DFT-LDA run on Na3PS2Se2 (space group P21) (remark: doubtful: it includes the strain energy of another functional's geometry) finished: formation energy from the elements = -0.86 eV/atom
GGA-PBEsol run on AgCu4Al5 (space group #8) finished: DOS within ~0.4 eV of EF = 0.203 states/eV per atom
PBE+D3 run on MgZnO2 (space group #38), neutral O vacancy defect (site 1 of 6), 24-atom cell, chemical potentials of the pure elements (remark: doubtful: it includes the strain energy of another functional's geometry) finished: formation energy = 5.37 eV
GGA-PBEsol run on Nb2AsP (space group Imm2), (100) surface, 5.0 Å film finished: surface energy = 2.69 J m⁻²